First-principles data

Calculations on PbLaSn2O6 (space group R32) with PBE yield a volume of 14.7 Å³/atom.
With r2SCAN, we obtain for CsBaBr3 (space group Pnma) a volume of 41.8 Å³/atom.
Calculations on Cu2TaN2Br (space group P-6m2) with SevenNet-l3i5 (machine-learned potential) yield a volume of 13.3 Å³/atom.
Calculations on Nb6InSn (space group Pm-3) with PET-OMat-S (machine-learned potential) yield a volume of 19.0 Å³/atom.
With PBEsol, we obtain for CoNiCu (space group I4mm) (uniaxial [110] strain of -0.5%) a volume of 10.7 Å³/atom.
Calculations on W2CoPt (space group Pmm2) with SevenNet-l3i5 (machine-learned potential) yield a volume of 14.6 Å³/atom.
With SevenNet-l3i5 (machine-learned potential), we obtain for InB2P3 (space group P3m1) (at 8 GPa) a volume of 14.0 Å³/atom.
With PBEsol, we obtain for ScAl3N4 (space group P3m1) a volume of 11.4 Å³/atom.
With PBEsol, we obtain for YCoNi4 (space group Cmmm) a volume of 13.1 Å³/atom.
With PBEsol, we obtain for HfTiNbN3 (space group I4mm) a volume of 10.5 Å³/atom.
Calculations on CuNiAuZn (space group F-43m) with PET-OMat-S (machine-learned potential) yield a volume of 13.6 Å³/atom.
With SevenNet-0+D3(BJ) (machine-learned potential), we obtain for Ca2OCl2 (space group Cmmm) a volume of 20.0 Å³/atom.
Calculations on KLaSn2O6 (space group P4/mmm) with RPBE+D3 yield a volume of 13.9 Å³/atom.
Calculations on CaMn2PAs (space group P3m1) with r²SCAN+rVV10 yield a volume of 20.3 Å³/atom.
Calculations on LiVNbO4 (space group P4_322) with PBEsol (remark: not the ground state) yield a volume of 10.9 Å³/atom.
With PBEsol, we obtain for Hg3ZnS2Se2 (space group Cm) a volume of 25.4 Å³/atom.